Calculated properties

DFT (LDA) run on ordered Ta₀.₂₅Nb₀.₇₅Co (space group I4mm, #107) finished: N(E) within ~0.4 eV of EF = 1.165 states/eV per atom
DFT-HSE06 run on strontium titanate (space group Amm2, #38) finished: theoretical bandgap = 3.4 eV; vs observed: SrTiO3 (perovskite, Pm-3m): band gap = 3.25 eV (indirect)